Simulation summary

According to hybrid DFT (HSE06), an added N atom (bonded to 1 Ga at 1.89 Å, 1 Zn at 1.95 Å and 2 In at 2.14 to 2.24 Å; 2.5 Å into the amorphous InGaZnO4 from the interface) at an O vacancy with added N (charge -1; 2.5 Å into the amorphous InGaZnO4 from the interface) in a stack of a-Al2O3-coated a-InGaZnO4 (remark: one small model of the interface; includes a wider rearrangement of the stack) has an IAO partial charge on N in the ground state of -1.11 e.
At the PBE0-D3(BJ)/SMD//B3LYP-D4 level, H3PO4-assisted water attack on the H-rich nitride or polysilazane model cluster SiH3-NHSiH3 in the aqueous phase with rupture of the Si–N bond (associative pathway, 3 additional explicit waters, etchant concentration 1 mol/L) (remark: this method missed its lab check; ωB97M-V's Si-N barriers are far below those from measured etch rates) shows a ΔG‡(25 °C, largest rise from reactants or any earlier minimum) of 51.7 kJ/mol and a log10 of the per-bond transition state theory rate in s⁻¹ at 25 °C in 1 M etchant of 3.7.
At the HSE06 on r2SCAN geometries level, a recoil event initiated on the carbon sublattice of silicon carbide (SiC) (F-43m) (184-atom simulation box at 0 K, one trajectory at recoil energy 39.1 eV, 4 bonded Si neighbours, knock-on along [0.32 -0.48 1] at 26° to the direction towards one of them, Si atom 1.7 Å forward along the recoil axis and 0.8 Å off it) (remark: not checked against measurements) shows a stored energy E_stored of the displacement damage after structural relaxation of 11.65 eV.
At the RPBE on rescaled r2SCAN geometries level, decohesion between adjacent (100) planes in molybdenum disilicide (MoSi2) (I4/mmm) (C11b structure, cleaved between layers 1.60 Å apart, both surfaces terminated by Mo and Si) (remark: not checked against measurements) shows a relaxed work of separation W_sep in the 1×1 surface cell (both surfaces combined) of 4.94 J m⁻², an unrelaxed work of separation (both surfaces combined) of 5.19 J m⁻² and a σ_max of the rigid traction–separation curve (estimated at the r²SCAN peak position) of 38.6 GPa.
At the B2GP-PLYP-D3(BJ)//ωB97X-D3(BJ) level, gaseous Mo(CNMe) (name: (methyl isocyanide)molybdenum) (remark: a ground state's spin is unsure; spin-contaminated) shows an electronic energy difference E(septet) − E(quintet) of 0.17 eV.
At the DFT (r2SCAN) level, a Ga atom (bonded to 5 O; 3.12 Å from the defect) at an O vacancy (charge +2; the missing O was bonded to 3 In; nearest metals In at 2.3 Å, In at 2.6 Å, In at 2.7 Å, Ga at 2.8 Å and Ga at 3.1 Å) in non-crystalline InGaZnO4 formed by cooling at 3 kelvin per picosecond (remark: such values missed their lab check; a learned potential made the glass) shows a ⁷¹Ga C_Q of -7.5 MHz and an asymmetry parameter of the nuclear quadrupole interaction of 0.79.
At the DFT (r2SCAN) level, a silicon atom occupying an aluminum lattice site in aluminum nitride (AlN) (N↑ − N↓ equivalent to 1 μB at q = 0 and 0 μB at q = -1) (remark: one charge is never the lowest (negative U); this method missed its lab check) shows a (0/1-) thermodynamic transition level above the valence band edge of 4.87 eV and a (0/1-) thermodynamic transition level below the conduction band edge of 0.04 eV.
At the LDA on r2SCAN+rVV10 geometries level, N dopant on the O site at the 180° (010) domain wall in orthorhombic Pca2_1 HfO2 (with the tetragonal pattern reversed and the polar layers in register, which is locally Pbca, at +1% biaxial strain across the polar axis, charge -1, defect at (0.25, 0.75, 0.25) of the non-polar parent's cell, 3-fold O site, one defect per 53 Å² of wall, wall moving with oxygen crossing the cation plane) (remark: not checked against measurements) shows a domain-wall propagation barrier in the absence of the defect, at equal wall area of 0.855 eV.
According to r2SCAN ΔSCF on r2SCAN+rVV10 geometries, a C atom (bonded to 3 H and Al, and to Ti of the surface; one of 2 alike) of intact adsorbed AlMe3 on clean TiN(100) surface (surface coverage 0.86 nm⁻²) (remark: not checked against measurements) has an initial-state part of the C 1s shift (relative to C bonded to 3 H and Al in gaseous AlMe3, after adding the adsorbate-free surface's work function) of -0.14 eV.
At the transition-state theory on HSE06-D3(BJ)//r2SCAN+rVV10 level, the reaction O-H* + MoCl5 → O-MoCl4* + HCl at a full inhibitor layer of acetylacetone (enol) (bound by Hacac + OH* → C5H7O2* + H2O; 3.1 per nm²), less one molecule per cell, on a-Ta2O5 slab with 4.7 surface OH per nm² (1.27 nm² supercell, gas pressure 10 Pa) (remark: not checked against measurements; one patch of a glass that a learned potential made; the slab has a lower form; with estimated vibrations) shows a log₁₀ of the net reaction rate per surface site (s⁻¹) at 250 °C, side reactions ignored of 4.1, a log₁₀ of the net reaction rate per surface site (s⁻¹) at 400 °C, side reactions ignored of 4.1 and a log₁₀ of the net reaction rate per surface site (s⁻¹) at 550 °C, side reactions ignored of 4.0.
At the hybrid DFT (HSE06) level, a-InGaZnO (In:Ga:Zn = 1:1:4) with one O atom replaced by N (at an O site with original Ga–O bonds of 1.84 and 1.88 Å and Zn–O bonds of 2.02 and 2.25 Å, EF at the CBM, referenced to ½N2 and ½O2) (remark: a learned potential made the glass; not checked against measurements, and a related check on crystals missed; a single hole may be bound too weakly; one site in one model) shows an E_f (q = 0) of 4.66 eV.
According to RPA@PBEsol//r2SCAN+rVV10, aniline adsorbed on bare monoclinic HfO2(001) (molecularly adsorbed at 0.95 per nm²) (remark: not checked against measurements; the surface is metastable, as it has a lower form) has a binding energy to the surface (negative if bound) of -1.56 eV.